compound & symmetry & functional & reflectance contrast between polarisations at 1064 nm [points] \\
\hline
Y$_{6}$TaO$_{12}$ & R$\bar{3}$, #148 & r2SCAN+rVV10 & 0 \\
La2BiTe & I41/amd & r2SCAN+rVV10 & 3 \\
pilsenite (Bi$_{4}$Te$_{3}$) & R$\bar{3}$m, #166 & r2SCAN+D4 & 3 \\